DFT (r2SCAN) gives the neutral Vac_{S} defect (site 3 of 4) in VWS2Se2 [P3m1] (36-atom supercell, elemental reference states) (remark: doubtful: it includes the strain energy of another functional's geometry) a defect formation energy of 1.58 eV.

r²SCAN+rVV10 gives a (100) slab of SnRh3 [I4/mmm] (t_film = 4.0 Å) a work function Φ of 4.76 eV.

HSE06+D3 gives a sheet of SiTe [Cmc21] (2 layers) a theoretical direct gap Eg,dir of 1.166 eV.

MS-B86bl gives a sheet of HfSnSe4 [P21/m] (1 layer) a theoretical direct gap Eg,dir of 1.215 eV.

hybrid DFT (HSE06) gives IrTe5 [C2/m] a DOS near EF (about ±0.2 eV) of 0.402 states/eV per atom.

DFT-LDA gives the (001) surface of Y5GeTe4 [I4/m] (6.0 Å film) (remark: doubtful: it includes the strain energy of another functional's geometry) a surface energy per unit area of 0.65 J/m².

DFT (PBEsol) gives the Sb_{Se} defect (next to 1 Mg and 3 Zn) in Zn2Mg2Se3Te [Cm] (substitution level 1/12) (remark: doubtful: it relaxed to a cell whose proportions differ from the given one's by over 8%) a net spin magnetic moment per cell of 0.998 μB and a maximum atom-resolved spin moment of 0.220 μB.

HISS+SOC predicts that Ge substituting for Sn in HfTaSn2S8 [C2/m] (1 in 4) has a DOS near EF (about ±0.4 eV) of 0.163 states/eV per atom.

vdW-DF3-opt2 gives a (010) slab of Sc4CP2 [Pbam] (t_film = 15.5 Å) a work function Φ of 3.22 eV.

hybrid DFT (HSE06) predicts that the Pt_{Pd} defect in PdSrSi [P213] (substitution level 1/16) has a DOS near EF (about ±0.4 eV) of 0.229 states/eV per atom.

DFT (PBEsol) predicts that the (0001) surface of Au2Ga2Sb [P63/mmc] (12.8 Å film) has a DOS near EF (about ±0.2 eV) of 0.339 states/eV per atom.

DFT (r2SCAN) gives Ir3CoTi4As4 [P-43m] a hole effective mass (harmonic mean over directions) of 0.480 mₑ, an isotropic shear modulus μ (Hill approximation) of 76.12 GPa, a Young's modulus (Voigt–Reuss–Hill average) of 200.4 GPa, an enthalpy of mixing ΔH_mix from the F-43m end members TiIrAs and TiCoAs of 17.21 meV per atom, a VRH Poisson's ratio of 0.317 and a polycrystalline longitudinal elastic wave velocity vl of 5.477 km s⁻¹.

DFT (PBEsol) gives the neutral V_{Rh} defect in Al3Rh2Fe [P4/mmm] (simulation box of 24 atoms) a DOS near EF (about ±0.4 eV) of 0.555 states/eV per atom.

EAM (force field) predicts that Al3Ag5 [C2/m] (remark: doubtful: it relaxed to a cell whose proportions differ from the given one's by over 8%) has an average volume per atom of 16.7 Å^3/atom.

hybrid DFT (HSE06) gives a sheet of Ge2O3 [R-3] (2-layer) a CBM depth below vacuum of 2.00 eV.

DFT (PBEsol) predicts that the neutral V_{Sc} defect in In5Hf4Sc [P4/mmm] (simulation box of 40 atoms) has a DOS near EF (about ±0.4 eV) of 0.654 states/eV per atom.

DFT (r2SCAN) gives Ni3Mg [C2/m] a cell parameter a of 8.192 angstrom, a unit-cell edge length b of 4.730 angstrom and a unit cell dimension c of 8.260 angstrom.

MACE-MPA-0+D3(BJ) (machine-learned potential) predicts that the neutral V_{La} defect in LaSeCl [Pnma] (24-atom supercell, elemental reference states) has a defect formation energy of 7.92 eV.

r²SCAN+rVV10 predicts that rock-salt TiN [Fm-3m] has a DOS near EF (about ±0.4 eV) of 0.396 states/eV per atom.

r²SCAN+SOC gives a (10-10) slab of W2Nb [P-3m1] (t_film = 7.8 Å) a DOS near EF (about ±0.2 eV) of 0.857 states/eV per atom.

hybrid DFT (HSE06) gives a (110) slab of Zn2CuTi3 [P4/mmm] (t_film = 7.8 Å) (remark: doubtful: it includes the strain energy of another functional's geometry) a surface energy per unit area of 1.87 J/m².

hybrid DFT (HSE06) gives ReAgKBr6 [P312] a magnetization M of 0.33 μB/atom.

DFT (r2SCAN) gives the neutral Bi_{Hf} defect in BiPtHf6 [Pm-3] (simulation box of 32 atoms) a DOS near EF (about ±0.4 eV) of 0.759 states/eV per atom.

DFT (PBEsol) predicts that the (100) surface of KNa4I5 [Immm] (4.6 Å film) has an IP of 5.73 eV.

hybrid DFT (HSE06) gives Mg2AgGaSe2S2 [Fmm2] a ΔEf of -1.04 eV atom⁻¹.

DFT (r2SCAN) predicts that Pb7Ge5O16 [Pm] has an effective mass of electrons of 0.40 mₑ.

N12 gives the Ga_{Ni} defect in NiC4N6 [P42/mnm] (substitution level 1/4) a net spin magnetic moment per cell of 5 μB and a maximum atom-resolved spin moment of 1.450 μB.

PET-OMat-S (machine-learned potential) predicts that a (110) slab of Zn5ZrMg4 [P4/mmm] (t_film = 6.8 Å) has a surface energy per unit area of 0.80 J/m².

DFT (r2SCAN) gives a (100) slab of ZnPtRhTi [I-4m2] (t_film = 6.0 Å) a work function Φ of 4.55 eV.

DFT (PBEsol) predicts that SnCs2Cl4I2 [I4/mmm] has a compression modulus of 11 GPa.

hybrid DFT (HSE06) predicts that the Cd_{Sn} defect in Sn2In3CoCa3 [P-62m] (substitution level 1/6) has a substitution energy E_sub of 0.48 eV.

DFT (r2SCAN) gives a (100) slab of Ti3WC4 [I4/mmm] (t_film = 6.4 Å) a work function Φ of 3.75 eV.